formula  system  functional  remark  result
fluorinated monoclinic HfO2(001), with 7.6 bridging F per nm²  N atom (bonded to H and 2 Si) of intact adsorbed SiMe3(NHSiMe3), coverage 0.95 per nm²  HSE06 ΔSCF on r2SCAN+rVV10 geometries  not checked against measurements; one of several forms of this termination; the surface is metastable, as it has a lower form  N 1s binding energy shift referenced to N bonded to H and 2 Si in gaseous SiMe3(NHSiMe3) 0.04 eV
(10-10) surface of α-quartz SiO2 bearing 7.6 vicinal silanols per nm²  band of the antisymmetric C-H stretch of CH3 bonded to Si (6 modes per cell) at the reacting site after the step O-H* + SiMe3(NMe2) → O-SiMe3* + HNMe2, cell covering 1.3 square nanometres  r2SCAN+rVV10  not checked against measurements; the product may have lower forms  out-of-plane IR intensity per cell 10 km/mol